DFT results

WO3 [P21/c], B on W's site
functional: r²SCAN with HSE06 band edges
remark: the host's gap is unsure; the carriers probably lie mostly on the host's atoms
(+3/+2) triple donor level above the valence band: 0.67 eV
(+3/+2) triple donor level below the conduction band: 2.44 eV

2H-MoSe2 [P63/mmc], Hf on Mo's site
functional: DD-RSH-CAM
remark: spin-orbit coupling matters here, and is left out; less sure for a partly filled d or f shell; a lower state may be missing
(0/-1) acceptor level above the valence band: 0.29 eV
(0/-1) acceptor level below the conduction band: 1.09 eV

free-standing GaSe monolayer with Ga at the Se site
functional: dielectric-dependent range-separated hybrid r²SCAN
remark: the defect holds the carrier little better than the perfect sheet does; such values missed their lab check
(+2/+1) double donor level above the valence band: 0.04 eV
(+2/+1) double donor level below the conduction band: 3.70 eV
vacuum-aligned ε(+2/+1): -6.76 eV

diamond (C), complex of a lattice vacancy and the H interstitial, in its lowest form at each charge
functional: DFT-HSE06
(+1/0) donor level above the valence band: 0.56 eV
linear pressure coefficient of ε(+1/0) − E_VBM: 1 meV/GPa
pressure derivative of the (+1/0) level depth below the conduction-band minimum: 4 meV/GPa

tetragonal ZrO2, Zr-site Ir
functional: G0W0@r²SCAN + r²SCAN relaxation energies
remark: spin-orbit coupling matters here, and is left out; less sure for a partly filled d or f shell; the host's gap may be too narrow; not converged with the cell's size; not checked against measurements
(0/-1) acceptor level above the valence band: 3.44 eV
(-1/-3) transition level above the valence band: 3.83 eV

Rh_Pd in a penta-PdSe2 single layer without substrate
functional: dielectric-dependent range-separated hybrid r²SCAN
remark: such values missed their lab check
(0/-1) acceptor level above the valence band: 1.76 eV
(0/-1) acceptor level below the conduction band: 1.04 eV
vacuum-aligned ε(0/-1): -4.53 eV

an adatom of Hf on free-standing monolayer h-BN
functional: dielectric-dependent range-separated hybrid r²SCAN
remark: a charge is only barely stable; such values missed their lab check
(+2/+1) double donor level above the valence band: 0.05 eV
vacuum-aligned ε(+2/+1): -7.79 eV

sinoite (Si2ON2), Si-site Ti
functional: G0W0@r²SCAN + r²SCAN relaxation energies
remark: less sure for a partly filled d or f shell; an unsure finite-size correction; a charge may not be stable; the host's gap may be too narrow; not converged with the cell's size; not checked against measurements
(-2/-3) triple acceptor level above the valence band: 6.85 eV

ZnTe, P interstitial
functional: DFT-HSE06
remark: a lower state may be missing; spin-orbit coupling matters here, and is left out; this method missed its lab check
(+1/-1) transition level above the valence band: 0.98 eV
(+1/-1) transition level below the conduction band: 1.35 eV

N on O's site in amorphous In-Ga oxide (In:Ga = 1:2), at an O site originally bonded to Ga at 1.88 Å, Ga at 1.94 Å, Ga at 2.03 Å, Ga at 2.07 Å
functional: DFT-HSE06
remark: a learned potential made the glass; not checked against measurements, and a related check on crystals missed; one site in one model
(+1/-1) transition level above the valence band: 2.01 eV

rutile MgF2, F-site N
functional: r²SCAN with HSE06 band edges
remark: a charge may not be stable; the host's gap may be too narrow
(+2/+1) double donor level above the valence band: 2.12 eV
(+2/+1) double donor level below the conduction band: 7.35 eV

monoclinic HfO2 [P21/c], Mg on Hf's site, net spin 1 μB at charge +1 and 0 μB at charge 0
functional: DD-r²SCAN
remark: the same atoms are lower as another defect
(+1/0) donor level above the valence band: 1.12 eV
(+1/0) donor level below the conduction band: 5.46 eV